First-principles data

TiWAl4 in F222 was studied in PBEsol, where its net spin moment equals 0.04 μ_B/atom.

Within PBE, MnFe7 in P2/m (+1% (001) biaxial strain) is found to have a net spin moment of 2.03 μ_B/atom.

VSnSe4 in P-3m1 (shear strain of +3.6% between the [1-100] and [0001] directions) was studied in LDA (VWN), where its net spin moment equals 0.18 μ_B/atom.

Within PBE, SrCo2P2 in I4/mmm (+0.8% [001] uniaxial strain) is found to have a net spin moment of 0.13 μ_B/atom.

Within r²SCAN, Co2SiO4 in P2_1/c is found to have a net spin moment of 0.00 μ_B/atom.

BaFe2SnO6 in P4/mmm (at 1.5 GPa) was studied in PBEsol, where its net spin moment equals 0.65 μ_B/atom.

Na2VSiO5 in P4/nmm was studied in r²SCAN, where its net spin moment equals 0.11 μ_B/atom.

Within r²SCAN, MnV2O6 in C2/m (16 GPa) is found to have a net spin moment of 0.56 μ_B/atom.

YMn4Ni3O12 in Im-3 was studied in r²SCAN, where its net spin moment equals 0.35 μ_B/atom.

Within r²SCAN, TiNbO4 in P-42_1m is found to have a net spin moment of 0.17 μ_B/atom.

Within WC, rutile VO2 (+2% (001) biaxial strain) is found to have a net spin moment of 0.31 μ_B/atom.

Within PBEsol, V2SnSiO8 in Imm2 is found to have a net spin moment of 0.17 μ_B/atom.

Na2CeYSe4 in C2/m was studied in PBEsol (remark: doubtful: the smearing may have much effect on the result), where its net spin moment equals 0.12 μ_B/atom.

Within PBEsol, SrCaHfIrO6 in I-4 (+1.5% [100] uniaxial strain) is found to have a net spin moment of 0.09 μ_B/atom.

Within LDA, VSnS4 in C2/m (+1.6% [001] uniaxial strain) is found to have a net spin moment of 0.00 μ_B/atom.

FeNi3B2 in Fmm2 (+2% [010] uniaxial strain) was studied in AM05 (remark: not the ground state), where its net spin moment equals 0.34 μ_B/atom.